[r²SCAN+rVV10] non-crystalline HfAl2O5, reaction Al-O + HCl → Al-Cl + H-O of one molecule with one Al-O bond, in the product, for one typical 1.8 Å Al–O bond, with the attacked Al bonded to 5 O and the leaving O to 2 Al and 1 Hf at 101° and 103° to the bond (remark: a learned potential made the glass; other bonds change too; the molecule falls apart with no barrier; the attacked bond doesn't fully break): Bader charge of the attacked Al = 2.50 e, Bader charge of the leaving O = -1.46 e, Bader charge of the molecule's Cl = -0.87 e, Bader charge of the transferred H = 0.63 e
[DFT (r2SCAN)] amorphous In-Zn oxide (In:Zn = 1:1), O atom (bonded to 1 In and 3 Zn at 1.97 to 2.11 Å), defect-free, quenched sample 6 (remark: such values missed their lab check; a learned potential made the glass; the sign means little, as η is near 1): quadrupole coupling C_Q of ¹⁷O = 2.37 MHz, field-gradient asymmetry η = 0.99
[harmonic transition-state theory on r²SCAN+rVV10//rev-vdW-DF2] surface step Ti(C6H6)2* → Ti(C6H6)* + C6H6* on Si-terminated C54-TiSi2(111) with a preadsorbed H coverage of 13.2 nm⁻², simulation cell of 1.82 nm² in the surface plane (remark: the same calculation in rev-vdW-DF2 missed its lab check on clean surfaces' barriers; the layer has a lower arrangement that the search missed; the surface itself rearranges; counts from the reactant's rearranged layer; the search may have missed a lower arrangement of the layer; may include a further rebuilding of the surface; any barrier to entering the layer is left out; DFT didn't follow the whole path; the saddle is mainly another motion than the bond's breaking; may be too fast, as any rise to the separated fragments isn't counted): log10 of the reaction probability per collision from the gas (300 °C, if the layer doesn't block it) = -5.0
[ωB97M-V/SMD//B3LYP-D4] the aqueous cleavage of the Si-N bond of Si(NH2)(OH)2-NHSiH3 (a cluster model of silicon nitride) by HF with H3PO4, 3 further explicit waters, etchant at 1 mol/L, its parts already together, associative path (remark: this method missed its lab check; probably overstates the barrier, as another protonated group would leave first; ωB97M-V's Si-N barriers are far below those from measured etch rates): gas-phase electronic part of the Gibbs energy barrier at 25 °C = 95.7 kJ/mol, continuum solvation part of the Gibbs energy barrier at 25 °C = -27.2 kJ/mol, zero-point part of the Gibbs energy barrier at 25 °C = -6.8 kJ/mol, thermal enthalpy part of the Gibbs energy barrier at 25 °C = 2.5 kJ/mol, entropic (-TΔS) part of the Gibbs energy barrier at 25 °C = -8.5 kJ/mol
[RPBE on r²SCAN geometries] Re on Ti's site in amorphous Ti42Si8N50, mean over sites (remark: not checked against measurements; a learned potential made the glass; sites were chosen for an easy hop of the host's atom): binding energy to a neighbouring Ti vacancy (positive if they attract) = 0.38 eV
[hybrid DFT (HSE06)] C on Si's site near the interface of nitrided SiO2 on the polar faces of 4H-SiC, 1.1 Å into the 4H-SiC from interface 2, the C face, (000-1), of 4H-SiC against nitrided SiO2, at a site bonded to 2 C + 2 N (remark: one site in one model; includes a wider rearrangement of the stack; this method missed its lab check; includes rebonding): vertical level above valence band of 4H-SiC (charge -1 to 0) = 0.47 eV, relaxation energy after the vertical transition (charge -1 to 0) = 1.33 eV, mass-weighted displacement ΔQ between the charge states (0/-1) = 7.0 amu^½ Å
[optB88-vdW//rev-vdW-DF2] surface reaction AlCl3* → AlCl2* + Cl* on the (110) face of NiAl with mixed Al–Ni termination and 2.4 preadsorbed OCH(CH3)CH2N(CH3)2 per nm², 1.64 nm² cell, dmap: 1-dimethylamino-2-propoxide (remark: the same calculation in rev-vdW-DF2 missed its lab check on clean surfaces' barriers; the layer has a lower arrangement that the search missed; the saddle has no imaginary mode on a rigid slab; the layer rearranges into a higher form than its reference, and a lower one may exist; the clean surface's cell may differ in width): energy of the transition state less that on the clean surface, both relative to the gas = -0.80 eV
[DFT (r2SCAN)] monoclinic ZrO2 (P21/c), Si on Zr's site next to Ta on Zr's site, charge +1 (remark: such values missed their lab check, which had only other elements): initial-state Zr 3d binding-energy shift from the perfect crystal (one atom 2.9 Å from the defect's centre) = 0.40 eV, initial-state Zr 3d binding-energy shift from the perfect crystal (one atom 4.0 Å from the defect's centre) = 0.40 eV, initial-state Zr 3d binding-energy shift from the perfect crystal (one atom 4.5 Å from the defect's centre) = 0.44 eV, initial-state Zr 3d binding-energy shift from the perfect crystal (one atom 4.7 Å from the defect's centre) = 0.08 eV
[DD-PBE0 on HSE06 geometries] m-HfO2, lutetium-for-hafnium substitution next to a lutetium-for-hafnium substitution, charge -1, spin 1/2, about C1 symmetry, nucleus: Hf with 7 O at 2.05 to 2.21 Å, 2.1 Å from the atom with the most spin (remark: this charge is never the stable one): net spin on the atom (in its Voronoi cell) = -0.015 electrons
[RPBE//rev-vdW-DF2] SiH2CH3 adsorbed on (112)-oriented, Si-terminated tetragonal WSi2 after prior adsorption of 12.9 O atoms/nm², simulation cell of 1.24 nm² in the surface plane (remark: the same calculation in rev-vdW-DF2 missed its lab check on clean surfaces; the surface itself rearranges; an adsorbed state may be short-lived; may include a further rebuilding of the surface): change in adsorption energy from the clean surface (positive if weaker) = 0.95 eV
[DFT (r2SCAN)] rutile (TiO2), vanadium-for-titanium substitution, net charge +1 e: Bader charge of O (mean over 2 atoms 3.5 Å from the defect's centre) = -1.16 e, Bader charge of Ti (mean over 4 atoms 3.5 Å from the defect's centre) = 2.33 e, Bader charge of O (one atom 4.1 Å from the defect's centre) = -1.17 e, Bader charge of O (mean over 2 atoms 5.3 Å from the defect's centre) = -1.15 e
[r²SCAN+rVV10] (101) surface of α-cristobalite SiO2 with 4.9 Q³ silanols/nm², band of the Hf-O stretch of O bonded to Al and Hf (mixed with the Al-O stretch of O bonded to Al and Hf; one mode per cell) at the reacting site after the step Al-O-H* + HfCl4 → Al-O-HfCl3* + HCl (earlier: AlMe3 monomer binds at O-H and loses Me as CH4, then H2O replaces the grafted group's Me with OH, releasing CH4 (twice)), lateral cell size 1.6 nm² (remark: such values missed their lab check in r2SCAN+rVV10; the product may have lower forms): harmonic wavenumber = 951 cm-1, harmonic wavenumber with D in place of H = 954 cm-1